Calculated properties

PBEsol (partly with r2SCAN force constants) + T-matrix and Boltzmann transport predicts that Co substituting for Si in 3C-silicon carbide (charge state q = 0, spin S = 1/2, defect density 1×10²⁰ cm⁻³) (remark: the same calculation in r2SCAN missed its lab check; leaves out scattering by the defect's spin or reorientation; rough, as its spin state depends on the k-points; rough, as an atom is too loosely held to be harmonic) has a mean rate of pure mass-difference scattering of phonons by defects at 2 THz of 0.10 ns⁻¹, a mean rate of pure mass-difference scattering of phonons by defects at 3 THz of 0.63 ns⁻¹, a mean rate of pure mass-difference scattering of phonons by defects at 4 THz of 2.8 ns⁻¹, a mean rate of pure mass-difference scattering of phonons by defects at 6 THz of 42 ns⁻¹, a mean rate of pure mass-difference scattering of phonons by defects at 8 THz of 90 ns⁻¹ and a mean rate of pure mass-difference scattering of phonons by defects at 12 THz of 40 ns⁻¹. r2SCAN + T-matrix and Boltzmann transport predicts that Fe on Ga's site in ZnInGaO4 (R3m) (ordered model, neutral, 5 unpaired electrons, 1e20 defects/cm³) (remark: this method missed its lab check; leaves out scattering by the defect's spin or reorientation; the real, disordered material conducts heat much less well) has a mean rate of pure mass-difference scattering of phonons by defects at 1.5 THz of 0.021 ns⁻¹. HSE06 (partly with r2SCAN force constants) + T-matrix and Boltzmann transport gives a substitutional I dopant in diamond-cubic germanium (q = +1, n_def = 1 × 10²⁰ cm⁻³, no scattering by free carriers) (remark: the same calculation in r2SCAN missed its lab check on dopants that give free carriers; rough, as its electronic state depends on the k-points; the force constants are rough) a mean rate of pure mass-difference scattering of phonons by defects at 0.5 THz of 0.0060 ns⁻¹, a mean rate of pure mass-difference scattering of phonons by defects at 1 THz of 0.12 ns⁻¹, a mean rate of pure mass-difference scattering of phonons by defects at 1.5 THz of 1.1 ns⁻¹, a mean rate of pure mass-difference scattering of phonons by defects at 2 THz of 12 ns⁻¹, a mean rate of pure mass-difference scattering of phonons by defects at 3 THz of 10 ns⁻¹ and a mean rate of pure mass-difference scattering of phonons by defects at 4 THz of 4.2 ns⁻¹.